Computed values

formula	theory	junction movement during drive-in [nm]	R$_{sh}$ [Ω/sq]	dopant roll-off at the junction [nm/decade]	active doping level at the surface [10¹⁹ cm⁻³]
Si:P (35 nm, 6×10²⁰ cm⁻³) on Si:B (4×10¹⁸ cm⁻³) annealed for 0.001 s at 1220 °C	VASP (r2SCAN) with the Fermi model	5.47	141	0.728	30.6